Crystal & Case & Method & Remark & log10 k$_{des}$(200 °C) in s⁻¹ & log10 k$_{des}$(300 °C) in s⁻¹ & log10 k$_{des}$(400 °C) in s⁻¹ \\
\hline
adsorbed SiBr$_2$I$_2$ on the Mo–Si-terminated t-MoSi$_2$(110) surface (t = tetragonal) & - & detailed balance with unit sticking on r2SCAN+rVV10//rev-vdW-DF2 & the same calculation in rev-vdW-DF2 missed its lab check on binding energies & -12.1 & -7.0 & -3.5 \\
Ir(cod)Cp adsorbed on Ir(100) & cod: 1,5-cyclooctadiene & detailed balance with unit sticking on optB88-vdW//rev-vdW-DF2 & the same calculation in rev-vdW-DF2 missed its lab check on binding energies & -0.4 & 2.7 & 4.8 \\
CH$_3$C(CH$_2$)OH on the Al/Cu-terminated η2-CuAl(001) surface, with a the longest and b the shortest cell axis & - & detailed balance with unit sticking on r2SCAN+rVV10//rev-vdW-DF2 & the same calculation in rev-vdW-DF2 missed its lab check on binding energies & -0.6 & 2.7 & 5.0 \\
Al(N(CH$_3$)$_2$)2(EtCp) adsorbed on Al/Ru-terminated RuAl(110) & - & detailed balance with unit sticking on optB88-vdW//rev-vdW-DF2 & the same calculation in rev-vdW-DF2 missed its lab check on binding energies; an adsorbate's ring lies on the surface, and has nearly left its metal & -19.9 & -12.4 & -7.2 \\
PF3 adsorbed on Al-terminated Ni2Al3(10-11) & - & detailed balance with unit sticking on RPBE//rev-vdW-DF2 & the same calculation in rev-vdW-DF2 missed its lab check on binding energies; an adsorbate has partly split; some starts fell apart, so it may be short-lived & 4.1 & 6.1 & 7.6 \\
Al(CH2CHCH2)Cl2 adsorbed on Al-terminated NiAl(100) & - & detailed balance with unit sticking on rev-vdW-DF2 & this method missed its lab check on binding energies & -15.2 & -9.2 & -4.9 \\
CH$_3$CH$_2$CH$_3$ adsorbate on Rh(100) & - & detailed balance with unit sticking on rev-vdW-DF2 & this method missed its lab check on binding energies & 10.7 & 11.4 & 11.8 \\
Si(CH$_3$)$_3$(N(C(CH$_3$)(NCH$_3$))(CH$_3$))/Ni(111) & - & detailed balance with unit sticking on optB88-vdW//rev-vdW-DF2 & the same calculation in rev-vdW-DF2 missed its lab check on binding energies & 5.4 & 8.2 & 10.2 \\
AlH$_2$(CH$_3$O) on the Al-terminated (110) surface of D0₂₃ ZrAl$_3$ & - & detailed balance with unit sticking on optB88-vdW//rev-vdW-DF2 & the same calculation in rev-vdW-DF2 missed its lab check on binding energies & -8.0 & -3.6 & -0.5 \\
CH2CHNH2 adsorbed on Co/Si-terminated CoSi2(110) & - & detailed balance with unit sticking on r2SCAN+rVV10//rev-vdW-DF2 & the same calculation in rev-vdW-DF2 missed its lab check on binding energies & 0.1 & 3.3 & 5.5 \\